[DFT (PBE)] Ru4Co in R-3m, +2.4% biaxial strain in the (0001) plane: magnetic moment per atom = 0.34 μB/atom
[DFT (PBEsol)] BeCe2As2Te in P-6m2, no. 187, at a pressure of 1.5 GPa: magnetic moment per atom = 0.33 μB/atom
[DFT (PBEsol)] CoPt in Pm-3m, no. 221, at a pressure of 6 GPa: magnetic moment per atom = 1.14 μB/atom; vs experiment: CoPt (L1_0, P4/mmm) at ambient pressure: saturation moment per atom = 0.95 μB (sample only partially ordered, neutron diffraction)
[DFT (PBE)] RuFeNiAl in F-43m, +1.6% uniaxial strain along [111], other dimensions held: magnetic moment per atom = 1.03 μB/atom